Calculated properties

Within rev-vdW-DF2, the band of the Si-O stretch of O bonded to In and Si (one mode per cell) at the reacting site before the step In-O-H* + HfCl4 → In-O-HfCl3* + HCl (earlier: InMe3 binds at O-H and loses Me as CH4, then H2O replaces the grafted group's Me with OH, releasing CH4 (twice)) on OH-terminated α-cristobalite SiO2(101) with 4.9 single Si-OH groups per nm² (cell area 1.6 nm²) is found to have a mean length of the bonds involved in the stretch of 1.606 Å.